Calculated properties

## amorphous Si36.36N18.18O45.45, C-on-O substitution (CO), site-mean value, E_F = 0 eV relative to the VBM, reservoirs graphite and molecular O2
DFT-r2SCAN results
remark: the same calculation in HSE06 failed its lab check in oxides; a learned potential made the glass
formation energy for q = +2: 7.37 eV
formation energy for q = +1: 7.27 eV
formation energy for q = 0: 8.10 eV
formation energy for q = -1: 10.27 eV
formation energy for q = -2: 13.70 eV

## amorphous HfSiO4, interstitial H, mean over sites, Fermi level at the valence band's top, against H2 molecules
DFT-HSE06 results
remark: this method failed its lab check; a learned potential made the glass; the carrier often lies away from the defect
formation energy for q = 0: 1.63 eV